Sr2P2Se6 [P21/c] / r2SCAN+rVV10 / Sr-projected mean phonon frequency: 101 cm⁻¹ / P-projected mean phonon frequency: 386 cm⁻¹ / Se-projected mean phonon frequency: 134 cm⁻¹
rhombohedral Ba$_7$Al(BO$_3$)$_6$ [R$\bar{3}$, #148] / DFT (r2SCAN) / phonon band centre: 436 cm⁻¹ / Debye temperature from the mean phonon frequency: 837 K / largest phonon band gap: 233 cm⁻¹ / vibrational zero-point energy: 81.2 meV/atom / isochoric specific heat capacity (298 K): 0.417 kJ/(kg K)
rhombohedral Sr$_3$YCoO$_6$ [R$\bar{3}$c, #167] / r2SCAN+U / Sr-projected mean phonon frequency: 150 cm⁻¹ / Y-projected mean phonon frequency: 217 cm⁻¹ / Co-projected mean phonon frequency: 312 cm⁻¹ / O-projected mean phonon frequency: 394 cm⁻¹
tetragonal TiBe$_{12}$ (titanium beryllide) [I4/mmm, #139] / DFT (r2SCAN) / Ti-projected mean phonon frequency: 260 cm⁻¹ / Be-projected mean phonon frequency: 517 cm⁻¹
rhombohedral BaRh(BO$_3$)$_2$ [R$\bar{3}$, #148] / DFT (r2SCAN) / phonon band centre: 498 cm⁻¹ / Debye temperature from the mean phonon frequency: 955 K / largest phonon band gap: 188 cm⁻¹ / vibrational zero-point energy: 92.6 meV/atom / isochoric specific heat capacity (298 K): 0.452 kJ/(kg K)
Zn2AlAsO6 [C2/c] / DFT (r2SCAN) / Zn-projected mean phonon frequency: 194 cm⁻¹ / Al-projected mean phonon frequency: 419 cm⁻¹ / As-projected mean phonon frequency: 315 cm⁻¹ / O-projected mean phonon frequency: 505 cm⁻¹
orthorhombic Ag$_3$SnCl$_8$ [C222, #21] / r2SCAN+rVV10 / phonon band centre: 143 cm⁻¹ / Debye temperature from the mean phonon frequency: 275 K / largest phonon band gap: 19 cm⁻¹ / vibrational zero-point energy: 26.6 meV/atom / isochoric specific heat capacity (298 K): 0.392 kJ/(kg K)
6H-perovskite Ba$_3$ZnSb$_2$O$_9$ / DFT (r2SCAN) / Ba-projected mean phonon frequency: 97 cm⁻¹ / Zn-projected mean phonon frequency: 164 cm⁻¹ / Sb-projected mean phonon frequency: 242 cm⁻¹ / O-projected mean phonon frequency: 389 cm⁻¹
wurtzite cadmium oxide [P6$_3$mc, #186] / DFT (r2SCAN) / phonon band centre: 253 cm⁻¹ / Debye temperature from the mean phonon frequency: 486 K / largest phonon band gap: 119 cm⁻¹ / vibrational zero-point energy: 47.1 meV/atom / isochoric specific heat capacity (298 K): 0.332 kJ/(kg K) [measured: CdO (cubic, Fm-3m): Debye temperature = 415 K]
orthorhombic Cs$_2$MnP$_2$O$_7$ [Pnma, #62] / r2SCAN+U / Cs-projected mean phonon frequency: 61 cm⁻¹ / Mn-projected mean phonon frequency: 197 cm⁻¹ / P-projected mean phonon frequency: 632 cm⁻¹ / O-projected mean phonon frequency: 488 cm⁻¹
orthorhombic Eu$_2$TiO$_5$ / DFT (r2SCAN) / Eu-projected mean phonon frequency: 136 cm⁻¹ / Ti-projected mean phonon frequency: 354 cm⁻¹ / O-projected mean phonon frequency: 401 cm⁻¹
Na5Al(PO4)2F2 [P-3] / DFT (r2SCAN) / Na-projected mean phonon frequency: 193 cm⁻¹ / Al-projected mean phonon frequency: 433 cm⁻¹ / P-projected mean phonon frequency: 652 cm⁻¹ / O-projected mean phonon frequency: 505 cm⁻¹ / F-projected mean phonon frequency: 309 cm⁻¹